First-principles data

tetragonal perovskite BaTiO3, Cr on the Ti site / DD-RSH-CAM (remark: the perfect host is probably unstable at 0 K; less sure for a partly filled d or f shell; a charge may not be stable; this method missed its lab check) / (2+/+) defect level above the top of the valence band: 0.81 eV / (2+/+) defect level below the bottom of the conduction band: 3.55 eV / (+/0) defect level above the top of the valence band: 0.95 eV / (+/0) defect level below the bottom of the conduction band: 3.40 eV / (0/-) defect level above the top of the valence band: 0.97 eV / (0/-) defect level below the bottom of the conduction band: 3.39 eV
an extra Cu atom in amorphous HfSiO4, mean over cells' lowest sites / HSE06 on r2SCAN geometries (remark: not checked against measurements; a learned potential made the glass; a charge between them is left out, as it didn't stay on the guest) / (+/-) defect level above the top of the valence band: 4.57 eV
zinc-blende AlP, interstitial Ti atom / DD-RSH-CAM (remark: a lower state may be missing; less sure for a partly filled d or f shell; a charge may not be stable; this method missed its lab check) / (3+/2+) defect level above the top of the valence band: 0.17 eV / (3+/2+) defect level below the bottom of the conduction band: 2.32 eV
hafnon (HfSiO4), In on the Si site / G0W0@r2SCAN + r2SCAN relaxation energies (remark: a charge may not be stable; an unsure finite-size correction; the carriers may be the host's own; the host's gap may be too narrow; the carriers probably lie mostly on the host's atoms; not converged with the cell's size; not checked against measurements) / (3+/2+) defect level above the top of the valence band: 0.60 eV
rhombohedral ZnInGaO4 (R3m, #160), Co on the Ga site / r2SCAN with HSE06 band edges (remark: less sure for a partly filled d or f shell; the host's gap may be too narrow; this method missed its lab check) / (+/0) defect level above the top of the valence band: 1.17 eV / (+/0) defect level below the bottom of the conduction band: 1.85 eV / (0/-) defect level above the top of the valence band: 2.48 eV / (0/-) defect level below the bottom of the conduction band: 0.54 eV
4H-SiC, Co on the Si site, on the hexagonal site of Si, net spin 3 μB at charge 0 and 4 μB at charge -1, in a metastable form at charge 0 / HSE06 (remark: the spin is unsure) / (0/-) defect level above the top of the valence band: 0.86 eV / (0/-) defect level below the bottom of the conduction band: 2.28 eV
MgO, Fe on the Mg site, in its lowest form at each charge / r²SCAN (remark: not checked against measurements) / (+/0) defect level above the top of the valence band: 2.52 eV / rate of change with pressure of E_T − E_V for the (+1/0) level: 7 meV/GPa / pressure coefficient of E_C − ε(+1/0): 54 meV/GPa
AlN, Ni on the Al site, net spin 2 μB at charge -1 and 1 μB at charge -2 / DD-r2SCAN / (-/2-) defect level above the top of the valence band: 5.64 eV / (-/2-) defect level below the bottom of the conduction band: 1.01 eV
ZnO, vacancy-Cu pair (v(Zn)–Cu(Zn)), in its lowest form at each charge / DD-r2SCAN (remark: not checked against measurements) / (-/2-) defect level above the top of the valence band: 1.59 eV / rate of change with pressure of E_T − E_V for the (-1/-2) level: 8 meV/GPa / pressure coefficient of E_C − ε(-1/-2): 8 meV/GPa
diamond (C), Cu at a substitutional site, in its lowest form at each charge / HSE06 / (-/2-) defect level above the top of the valence band: 4.04 eV / rate of change with pressure of E_T − E_V for the (-1/-2) level: 3 meV/GPa / pressure coefficient of E_C − ε(-1/-2): 2 meV/GPa
nitrogen-on-oxygen substitutional defect in amorphous indium-gallium-zinc oxide (In:Ga:Zn molar ratio of 2:3:1), at an O site originally bonded to Ga at 1.86 Å, Zn at 2.05 Å, In at 2.10 Å, In at 2.30 Å / r²SCAN (remark: a learned potential made the glass; not checked against measurements, and a related check on crystals missed; one site in one model) / (+/-) defect level above the top of the valence band: 0.74 eV
2H-WS2, interstitial Mn atom / HSE06 (remark: a lower state may be missing; may be too deep; less sure for a partly filled d or f shell; a less sure level; this method missed its lab check) / (2+/+) defect level above the top of the valence band: 1.07 eV / (2+/+) defect level below the bottom of the conduction band: 0.52 eV
substitutional N on the Se site in a freestanding puckered GeSe monolayer / dielectric-dependent range-separated hybrid r2SCAN (remark: such values missed their lab check) / (+/0) defect level above the top of the valence band: 0.20 eV / (+/0) defect level below the bottom of the conduction band: 2.45 eV / vacuum-aligned ε(+1/0): -5.31 eV / (0/-) defect level above the top of the valence band: 0.89 eV / (0/-) defect level below the bottom of the conduction band: 1.76 eV / vacuum-aligned ε(0/-1): -4.62 eV
cassiterite (SnO2), Mg on the Sn site, in its lowest form at each charge / DD-r2SCAN (remark: not checked against measurements) / (0/-) defect level above the top of the valence band: 1.61 eV / rate of change with pressure of E_T − E_V for the (0/-1) level: -3 meV/GPa / pressure coefficient of E_C − ε(0/-1): 57 meV/GPa
alpha-quartz SiO2 (P3221), Ir on Si's site, in its lowest form at each charge / DD-r2SCAN (remark: not checked against measurements) / (+/0) defect level above the top of the valence band: 3.43 eV / rate of change with pressure of E_T − E_V for the (+1/0) level: 234 meV/GPa / pressure coefficient of E_C − ε(+1/0): -105 meV/GPa
2H-WSe2, Pt on the W site / G0W0@r2SCAN + r2SCAN+rVV10 relaxation energies (remark: spin-orbit coupling matters here, and is left out; not converged with the cell's size; less sure for a partly filled d or f shell; not checked against measurements) / (+/0) defect level above the top of the valence band: 0.28 eV